First-principles data

| Crystal | Symmetry | System | Theory | Remark | Result |
|---|---|---|---|---|---|
| Hf3MoN4 | Imm2 | - | PBEsol | - | density of states within about 0.2 eV of the Fermi energy 0.352 states/eV per atom |
| MnFePd6 | P4/mmm | - | revPBE | - | density of states within about 0.2 eV of the Fermi energy 0.716 states/eV per atom; spin polarisation near the Fermi level -18.51 %; highest spin moment of any atom 3.901 Bohr magnetons |
| Fe2CoNi | Pmmm | under biaxial strain of +2% in the (001) plane | PBE | - | density of states within about 0.2 eV of the Fermi energy 1.056 states/eV per atom; Fermi velocity averaged over the Fermi surface 2.925 10⁵ m/s; spin polarisation near the Fermi level -29.41 %; highest spin moment of any atom 2.391 Bohr magnetons |
| BaSrSi4 | I-4m2 | +1.5% biaxial strain in the (001) plane | PBE | - | density of states within about 0.2 eV of the Fermi energy 0.309 states/eV per atom |
| B2 PtMn | Pm-3m | - | r2SCAN | not the ground state; doubtful | density of states within about 0.2 eV of the Fermi energy 0.529 states/eV per atom; Fermi velocity averaged over the Fermi surface 5.328 10⁵ m/s; spin polarisation near the Fermi level -43.96 % |
| In4ISe2S | Cm | - | PW91 | - | density of states within about 0.2 eV of the Fermi energy 0.512 states/eV per atom |
| NbRuO4 | Cmmm | under biaxial strain of +1% in the (010) plane | r2SCAN | doubtful: the average over energy may be far from the value at the Fermi level itself, and can even change the other way | density of states within about 0.2 eV of the Fermi energy 0.586 states/eV per atom |
| ZrCuSi2 | P4/nmm | -3% biaxial strain in the (001) plane | AM05 | - | density of states within about 0.2 eV of the Fermi energy 0.369 states/eV per atom; ΔE vs. the undeformed cell 22.89 meV atom⁻¹; average in-plane normal stress (+ tensile, − compressive) -8.440 GPa |
| ordered Mo0.5W0.5N | P-6m2 | under biaxial strain of +1.6% in the (10-10) plane | r2SCAN | - | density of states within about 0.2 eV of the Fermi energy 0.542 states/eV per atom |
| FeNi2Pt | Pmmm | - | PBEsol | - | density of states within about 0.2 eV of the Fermi energy 1.078 states/eV per atom; Fermi velocity averaged over the Fermi surface 2.657 10⁵ m/s; spin polarisation near the Fermi level -55.10 %; highest spin moment of any atom 2.822 Bohr magnetons |
| MnGa2SnO6 | P-6m2 | - | PBE | - | density of states within about 0.2 eV of the Fermi energy 0.215 states/eV per atom; spin polarisation near the Fermi level 17.72 %; highest spin moment of any atom 3.838 Bohr magnetons |
| Fe3CoMn3 | Cm | under biaxial strain of -1% in the (100) plane | PBEsol | doubtful | density of states within about 0.2 eV of the Fermi energy 1.518 states/eV per atom; ΔE vs. the undeformed cell 3.135 meV atom⁻¹; average in-plane normal stress (+ tensile, − compressive) -5.066 GPa |
| Zr4Al3 | P6/mmm | -2.4% biaxial strain in the (0001) plane | PBE | - | density of states within about 0.2 eV of the Fermi energy 0.552 states/eV per atom; ΔE vs. the undeformed cell 17.69 meV atom⁻¹; average in-plane normal stress (+ tensile, − compressive) -5.848 GPa |
| ordered PbSi1.5Ge0.5C2 | R3m | in the unit cell of Sn2Si3C4Ge | r2SCAN | - | density of states within about 0.2 eV of the Fermi energy 0.185 states/eV per atom |
| MgCu2-type BaRh2 | - | - | PBEsol | - | density of states within about 0.2 eV of the Fermi energy 1.294 states/eV per atom; Hill shear modulus 33.38 GPa; Young's modulus E in the Hill approximation 91.27 GPa; C11 152.0 GPa; C12 96.05 GPa; C44 37.54 GPa |
| NbMoS4 | P2/m | pressure: 1 GPa | PBE+D3(BJ) | - | density of states within about 0.2 eV of the Fermi energy 0.530 states/eV per atom |